the gas-phase dissociation PtMe2⁻ → PtMe + CH3⁻ was studied in ωB97M-V//ωB97X-D3(BJ) (remark: not checked against measurements; includes a large, rough spin-orbit shift), where its D(0 K) equals 3.43 eV.

gas-phase cleavage of the parent ion NH2Cl⁺ into the fragment ion NHCl⁺ and atomic H was studied in ωB97M-V//ωB97X-D3(BJ) (remark: not checked against measurements; a ground state's spin is unsure), where its D(0 K) equals 4.80 eV.

gas-phase cleavage of the parent ion TiOCl⁺ into the fragment ion TiCl⁺ and atomic O was studied in ωB97M-V//ωB97X-D3(BJ) (remark: not checked against measurements; unsure, as CCSD(T) disagrees), where its D(0 K) equals 5.62 eV.

the gas-phase dissociation NEtMe⁺ (rearranged) → NEt + CH3⁺ (parent molecule: ethylmethylaminyl radical) was studied in ωB97M-V//ωB97X-D3(BJ) (remark: not checked against measurements), where its D(0 K) equals 7.69 eV.